According to GGA-PBEsol, O8 Sc1 Ta2 V1 (Imm2, no. 44) has an average nearest-neighbor distance around Sc (CN = 6) of 2.083 angstrom. According to GGA-PBEsol, Sc2InN3 (P21/m) has an average nearest-neighbor distance around Sc (CN = 6) of 2.240 angstrom. At the GGA-PBEsol level, Ga2 In3 N6 Sc1 (C2/m, no. 12) shows an average nearest-neighbor distance around Sc (CN = 6) of 2.240 angstrom and an average nearest-neighbor distance around Ga (CN = 6) of 2.168 angstrom. According to r²SCAN, Al3 In1 N6 Sc2 (C2/m, no. 12) has an average nearest-neighbor distance around Sc (CN = 6) of 2.163 angstrom and an average nearest-neighbor distance around Al (CN = 6) of 2.175 angstrom.